Simulation summary

Calculations on CaHgO2 in P63/mmc with HSE06 yield an E_form of -1.77 eV atom⁻¹.

With PBEsol, we obtain for MgScAlS4 in Imma an E_form of -1.51 eV atom⁻¹.

With r2SCAN, we obtain for Cd3PBr2Cl in Pm an E_form of -0.84 eV atom⁻¹.

Calculations on ordered Hf1.5Zr0.5Sn in P-4m2, tetragonal with HSE06 (remark: doubtful: it includes the strain energy of another functional's geometry) yield an E_form of -0.38 eV atom⁻¹.

Calculations on As2TlO4F in C2/m, monoclinic with PBEsol yield an E_form of -1.02 eV atom⁻¹.

With vdW-DF2, we obtain for Sn2CP4 in Aea2, orthorhombic an E_form of 0.28 eV atom⁻¹.

Calculations on Zr2TaSn in Cmcm with AM05 (remark: doubtful: it includes the strain energy of another functional's geometry) yield an E_form of -0.29 eV atom⁻¹.

With MACE-MPA-0 (machine-learned potential), we obtain for ZnCd3As4O14 in C2, monoclinic an E_form of -1.41 eV atom⁻¹.

With HSE06, we obtain for Sc2HfRu3Si3 in Amm2 an E_form of -1.09 eV atom⁻¹.

With rVV10, we obtain for TiSnS3Se in Cm, monoclinic an E_form of -0.84 eV atom⁻¹.

With PBEsol, we obtain for MoAl2Cu in P4/mmm, tetragonal an E_form of -0.11 eV atom⁻¹.

Calculations on HgZnTe2 in R3m with PBEsol yield an E_form of -0.25 eV atom⁻¹.

With SevenNet-l3i5 (machine-learned potential), we obtain for barium indate in C2/m, monoclinic an E_form of -2.00 eV atom⁻¹.

When NiAl (Pm-3m) is measured, the formation enthalpy is -117.6 kJ/mol (298 K). With SevenNet-l3i5 (machine-learned potential), we obtain for nickel monoaluminide in P213, cubic an E_form of -0.65 eV atom⁻¹.

Calculations on PtAg in P-3m1, trigonal with HSE06 (remark: doubtful: it includes the strain energy of another functional's geometry) yield an E_form of -0.01 eV atom⁻¹.

With r2SCAN+SOC, we obtain for In2PtAg in P4/mmm an E_form of -0.20 eV atom⁻¹.